crystal, symmetry, functional, result
C8H12ClCu, P-1, r2SCAN+rVV10 shifted to the HSE06 gap, onset of direct absorption at 1 per μm 5.42 eV; calculated onset above band gap 0.18 eV; onset of direct absorption at 10 per μm 5.64 eV; direct absorption at 589 nm 0.00 per μm; efficiency of an ideal solar cell 0.5 μm thick by direct absorption 0.0 %
calcium pyrotantalate, "Cmcm, No. 63", r2SCAN+SOC, valence spin splitting 0.00 meV; valence spin splitting coefficient α 0.00 eV Å; conduction spin splitting 0.00 meV; conduction spin splitting coefficient α 0.00 eV Å
RbCrUO6(NO3), "P2_1/c, No. 14", r2SCAN meta-GGA, quadrupole coupling size (N) 0.307 MHz; highest NQR line (N) 0.240 MHz
Gd2GeO4(CO3), "P-1, No. 2", r2SCAN meta-GGA, volume 12.3 Å³/atom
Y3Mg3RhCu2, "P-62m, No. 189", r2SCAN meta-GGA, calculated band gap 0.00 eV
TaNb2W3, "P4/mmm, No. 123", r2SCAN meta-GGA, unscreened plasma energy of free electrons 7.81 eV; least unscreened plasma energy over polarisations 7.37 eV; lowest plasmon 14.65 eV; plasmonic quality −ε1/ε2 at 633 nm 0.26; sunlight absorbed by an opaque piece 34 %; daylight through a 10 nm film 24 %
RuRh2, "I4/mmm, No. 139", r2SCAN meta-GGA, "electrons per atom (filled shells, Ru 4d) 7.1; band centre from the Fermi level (filled shells, Ru 4d) -3.28 eV; electrons per atom (filled shells, Rh 4d) 8.1; band centre from the Fermi level (filled shells, Rh 4d) -3.15 eV"
TiRh5Ga4, "P4/mmm, No. 123", r2SCAN meta-GGA, permittivity at 633 nm (ε1) 6.1; permittivity at 633 nm (ε2) 19
MnAsS4, C2/m, r2SCAN+rVV10, shear modulus 26.6 GPa; Young's modulus 65.7 GPa; Poisson ratio 0.23; density 3.71 g/cm³; hydrostatic bulk modulus 30.1 GPa; universal anisotropy index 7.3
schaurteite (Ca3Ge(SO4)2(OH)6·3H2O), -, r2SCAN meta-GGA, hole mass (in the ab plane) 3.1 m_e
Ho2SiO4Se, "Pbcm, No. 57", r2SCAN meta-GGA, energy of formation -3.33 eV/atom
ScCu4In, F-43m, r2SCAN meta-GGA, mean Bader basin volume (Sc) 11.0 Å³; mean Bader basin volume (Cu) 13.9 Å³; mean Bader basin volume (In) 19.7 Å³